Simulation summary

When Na3TeF (Pm-3m) is calculated with GGA-PBEsol, the volume is 20 Å^3/atom.
When RuMgTe (F-43m) is calculated with PET-MAD-S 1.6 (machine-learned potential), the volume is 20 Å^3/atom.
We ran r2SCAN meta-GGA on ZnMg2N2 (I4/mmm) (biaxial ε∥ = -1.2%, (100) plane) and found that its volume is 12 Å^3/atom.
We ran r²SCAN+SOC on NbZrBa2O6 (Fm-3m) (at 2 GPa) and found that its volume is 14 Å^3/atom.